Simulation summary

PtRhF6 (space group C2) was studied in r2SCAN, where its cohesive energy E_c including the spin-orbit interaction equals 3.51 eV per atom. Within r2SCAN, AlOsO4 (space group I4_1md) is found to have a cohesive energy E_c including the spin-orbit interaction of 5.81 eV per atom. Within r2SCAN, NiPt2S4 (space group Fd-3m) is found to have a cohesive energy E_c including the spin-orbit interaction of 4.25 eV per atom. Rb2HfW3O12 (space group R-3m) was studied in r2SCAN, where its cohesive energy E_c including the spin-orbit interaction equals 6.17 eV per atom.